Compound; Space group; System; Theory; Volume per atom [Å^3/atom]
BiBa₂KO₅; No. 71; -1.5% biaxial strain in the (010) plane; DFT-r2SCAN; 18.5